Calculated properties

We ran HSE06 hybrid DFT on BaAgZn2 in R3m (remark: doubtful: it includes the strain energy of another functional's geometry) and found that its E_f is -0.19 eV atom⁻¹.
We ran HSE06 hybrid DFT on the (010) surface of La8CuSn2 in P-1 (6.4 Å film) and found that its computed bandgap is 0.00 eV.
When a (001) slab of Na2TiO3 in C2/c (thickness t = 7.5 Å) is calculated with DFT (PBEsol), the ionization potential (IP) is 5.04 eV.
We ran r2SCAN+SOC on the (11-20) surface of Nb2CuC in P63/mmc (7.8 Å film) and found that its workfunction is 3.22 eV.
When undoped BeS (F-43m) is measured, the band gap is 5.5 eV. When Sb substituting for S in zinc-blende BeS in F-43m (1 in 27) is calculated with HSE06 hybrid DFT, the computed largest spacing between adjacent energy levels near the Fermi level is 2.214 eV, the computed HOMO-LUMO gap is 0.000 eV, the net spin magnetic moment per cell is 1 μ_B and the largest on-site spin moment is 0.431 μ_B.
When MgCu5 in R32 is calculated with r2SCAN meta-GGA, the cell volume per atom is 12.4 Å³/atom.
As measured, undoped CdGeP2 (chalcopyrite, I-42d) has a band gap of 1.72 eV (298 K, direct). When a Cu_Ge center in CdGeP2 chalcopyrite (1 of 10 replaced) is calculated with HSE06 hybrid DFT, the computed largest spacing between adjacent energy levels near the Fermi level is 1.433 eV and the computed HOMO-LUMO gap is 0.000 eV.
We ran HSE06 hybrid DFT on a (100) slab of YTaAl in P4/nmm (thickness t = 10.1 Å) and found that its computed bandgap is 0.00 eV.